Computed values

- C interstitial at SiO2/4H-SiC interfaces on the two polar faces, 0.9 Å into the amorphous SiO2 from interface 1, the Si face, (0001), of 4H-SiC against SiO2, bonded to 1 C + 1 O + 1 Si at charge +2, bonded to 1 C + 2 Si at charge -2: HSE06 (remark: one site in one model; the defect moves or rebonds away from this site; this method missed its lab check) thermodynamic charge-state transition energy (+2/+1) measured from the valence band top of 4H-SiC 0.99 eV, E_CBM − ε(+2/+1) in 4H-SiC 2.15 eV, +2/+1 CTL referenced to the VBM of amorphous SiO2 3.21 eV, CTL (+2/+1) depth below the a-SiO2 CBM 4.27 eV, thermodynamic charge-state transition energy (+1/0) measured from the valence band top of 4H-SiC 1.61 eV, E_CBM − ε(+1/0) in 4H-SiC 1.52 eV